tetragonal Ni4Fe3Mn in I4/mmm was studied in r2SCAN, where its net moment equals 1.93 μB/atom.